DFT results

tetragonal rutile VO2, +2% uniaxial strain along [110], other dimensions held by DFT-r2SCAN → magnetization M 0.33 μ_B/atom
N [Immm], at 4.5 GPa by r2SCAN+D4 → volume 14.0 Å^3/atom
NaK3CsH5 [#8] by DFT-r2SCAN → theoretical density 2.004 g cm⁻³, mean nearest-neighbour (NN) spacing 2.654 Å, a 13.32 Å, cell length b 3.913 Å, c lattice constant 10.01 Å, angle β between the conventional lattice vectors a and c 118.0 degrees
PbSnSr6NF [#216] by DFT-PBEsol (remark: without LO-TO splitting) → top zone-centre optical mode 374 1/cm